Simulation summary

| formula | space group | functional | volume-normalized absorption cross section of a small nanosphere in water (400–700 nm) [μm²/μm³] | volume-normalized absorption cross section of a small nanosphere in water (700–1350 nm) [μm²/μm³] |
|---|---|---|---|---|
| V5Mn4Ir intermetallic | P4/mmm, no. 123 | r²SCAN | 11 | 5.1 |
| CaLa5Ga3 | P63/mcm | r²SCAN | 16 | 4.3 |